second intermediate in the aqueous cleavage of the Si-O bond of SiH(OH)2-OSiH3 (a cluster model of hydrogen silsesquioxane) by HF with H3O⁺, 3 further explicit waters, etchant at 1 mol/L, its parts already together, associative path; at this point: adduct
functional: B3LYP-D4/C-PCM
Si-O distance (bond to the leaving group): 2.025 Å
Si-F distance (new bond): 1.681 Å
angle between the new bond and the bond to the leaving group: 179 degrees

intermediate in the aqueous cleavage of the Si-O bond of Si(OH)3-OSiF3 (a cluster model of SiO2) by acid hydrolysis with H3O⁺, 3 further explicit waters, etchant at 1 mol/L, associative path; at this point: adduct
functional: B3LYP-D4/C-PCM
Si-O distance (bond to the leaving group): 1.729 Å